Calculated properties

At the rev-vdW-DF2 on r²SCAN+rVV10 geometries level, one H2 molecule in amorphous SiO2 of low density (at one cell's bottleneck, in a ring of 9 Si and 9 O atoms, centred 2.68 Å from the nearest atom of the undisturbed glass, closest contact H to O 2.52 Å) (remark: not checked against measurements; the glass is a bond-switching model; one of the path's saddles is unconfirmed, so the barrier may be too low) shows a permeation barrier (highest point on the lowest-barrier path through the glass, relative to the free gas) of -0.01 eV and a migration barrier from the lowest-energy site to the highest saddle point on the most favorable path through the glass of 0.13 eV. At the r²SCAN+rVV10 level, one HF molecule in non-crystalline Si4O5N2 (at one supercell's bottleneck, with a closest H–O contact of 1.43 Å and its centre 1.86 Å from the nearest atom of the empty host) (remark: not checked against measurements; a learned potential made the glass; for the intact gas, which may also react with the glass; the gas reacts beyond the saddle) shows a permeation barrier (highest point on the lowest-barrier path through the glass, relative to the free gas) of 0.22 eV, a migration barrier from the lowest-energy site to the highest saddle point on the most favorable path through the glass of 0.81 eV and a permeation-barrier zero-point correction ΔE_ZPE of 0.08 eV. According to r²SCAN+rVV10, one CH4 molecule in amorphous hydrogenated silicon carbonitride (a-SiCN:H) containing 39 at.% hydrogen (Si36N22C28H54 model) (bottleneck of one cell, d(center–nearest atom) = 2.11 Å in the unperturbed host, guest–host d_min = 1.95 Å for H···H) (remark: not checked against measurements; the glass is a bond-switching model) has a permeation barrier (highest point on the lowest-barrier path through the glass, relative to the free gas) of 0.21 eV, a migration barrier from the lowest-energy site to the highest saddle point on the most favorable path through the glass of 0.53 eV and a permeation-barrier zero-point correction ΔE_ZPE of 0.06 eV. According to PBE0-D3(BJ) on r²SCAN+rVV10 geometries, one CO molecule in p-OSG (SiCOH) with 2 CH3 per 3 Si (cell composition Si27C18O45H54) (at one supercell's bottleneck, with a closest O–H contact of 2.97 Å and its centre 3.03 Å from the nearest atom of the empty host) (remark: not checked against measurements; the glass is a bond-switching model; the gas only turns or shifts at the saddle; the top is approximate, as no saddle converged) has a permeation barrier (highest point on the lowest-barrier path through the glass, relative to the free gas) of -0.14 eV and a migration barrier from the lowest-energy site to the highest saddle point on the most favorable path through the glass of 0.08 eV. According to rev-vdW-DF2 on r²SCAN+rVV10 geometries, one NH3 molecule in FSG dielectric (SiOF) with [F] = 7 at.% (Si36F8O68) (at the bottleneck of one simulation cell, within a ring of 8 Si and 8 O, centered 2.28 Å from the nearest atom of the unperturbed glass, shortest contact H···O 2.07 Å) (remark: not checked against measurements; the glass is a bond-switching model) has a permeation barrier (highest point on the lowest-barrier path through the glass, relative to the free gas) of 0.20 eV and a migration barrier from the lowest-energy site to the highest saddle point on the most favorable path through the glass of 0.83 eV. At the r²SCAN+rVV10 level, one Xe atom in methyl-terminated OSG (SiCOH) with Me/Si = 1.0 (Si22C22O33H66 cell) (at one supercell's bottleneck, with a closest Xe–H contact of 2.90 Å and its centre 0.87 Å from the nearest atom of the empty host) (remark: not checked against measurements; the glass is a bond-switching model; a lower path may be missing) shows a permeation barrier (highest point on the lowest-barrier path through the glass, relative to the free gas) of 0.44 eV, a migration barrier from the lowest-energy site to the highest saddle point on the most favorable path through the glass of 0.72 eV and a permeation-barrier zero-point correction ΔE_ZPE of 0.01 eV. According to r²SCAN+rVV10, one H2O molecule in borophosphosilicate glass with three B and two P to 14 Si (modelled as Si28B6P4O75) (at one cell's bottleneck, in a ring of 8 Si, 2 B, 1 P and 11 O atoms, centred 2.04 Å from the nearest atom of the undisturbed glass, closest contact H to O 1.58 Å) (remark: not checked against measurements; the glass is a bond-switching model; a lower path may be missing) has a permeation barrier (highest point on the lowest-barrier path through the glass, relative to the free gas) of 0.16 eV, a migration barrier from the lowest-energy site to the highest saddle point on the most favorable path through the glass of 0.85 eV and a permeation-barrier zero-point correction ΔE_ZPE of 0.12 eV. According to r²SCAN on r²SCAN+rVV10 geometries, one CO molecule in low-k organosilicate glass (SiCOH) with a 1:3 CH3:Si ratio (Si30C10O55H30 supercell) (in the ring of 11 Si and 11 O atoms forming one cell's bottleneck, centred 1.73 Å from the nearest atom of the undisturbed network, closest approach 2.29 Å (O to H)) (remark: not checked against measurements; the glass is a bond-switching model) has a permeation barrier (highest point on the lowest-barrier path through the glass, relative to the free gas) of 0.73 eV and a migration barrier from the lowest-energy site to the highest saddle point on the most favorable path through the glass of 0.83 eV. According to r²SCAN+rVV10, one N2 molecule in phosphosilicate glass with one P to eight Si (modelled as Si32P4O74) (at one cell's bottleneck, in a ring of 11 Si, 1 P and 12 O atoms, centred 2.09 Å from the nearest atom of the undisturbed glass, closest contact N to O 2.52 Å) (remark: not checked against measurements; the glass is a bond-switching model) has a permeation barrier (highest point on the lowest-barrier path through the glass, relative to the free gas) of 0.80 eV, a migration barrier from the lowest-energy site to the highest saddle point on the most favorable path through the glass of 1.09 eV and a permeation-barrier zero-point correction ΔE_ZPE of 0.05 eV. According to PBE0-D3(BJ) on r²SCAN+rVV10 geometries, one He atom in non-crystalline HfSiO4 (single-cell bottleneck in a ring containing 3 hafnium, 2 silicon and 5 oxygen atoms, center-to-nearest-atom distance 2.01 Å in the pristine glass, closest approach 2.28 Å between He and O) (remark: not checked against measurements; a learned potential made the glass) has a permeation barrier (highest point on the lowest-barrier path through the glass, relative to the free gas) of 0.50 eV and a migration barrier from the lowest-energy site to the highest saddle point on the most favorable path through the glass of 0.53 eV. At the rev-vdW-DF2 on r²SCAN+rVV10 geometries level, one CO2 molecule in amorphous hydrogenated silicon carbide (a-SiC:H) containing 42 at.% hydrogen (Si40C44H60 model) (at one supercell's bottleneck, with a closest C–H contact of 2.00 Å and its centre 1.48 Å from the nearest atom of the empty host) (remark: not checked against measurements; the glass is a bond-switching model; for the intact gas, which may also react with the glass) shows a permeation barrier (highest point on the lowest-barrier path through the glass, relative to the free gas) of 1.03 eV and a migration barrier from the lowest-energy site to the highest saddle point on the most favorable path through the glass of 1.31 eV. At the r²SCAN+rVV10 level, one CO molecule in amorphous SiOCN with 11% H (modelled as Si40O40N18C10H14) (at one cell's bottleneck, in a ring of 7 Si, 2 N and 5 O atoms, centred 1.76 Å from the nearest atom of the undisturbed glass, closest contact C to O 2.35 Å) (remark: not checked against measurements; the glass is a bond-switching model; for the intact gas, which may also react with the glass) shows a permeation barrier (highest point on the lowest-barrier path through the glass, relative to the free gas) of 1.89 eV, a migration barrier from the lowest-energy site to the highest saddle point on the most favorable path through the glass of 2.26 eV and a permeation-barrier zero-point correction ΔE_ZPE of 0.06 eV.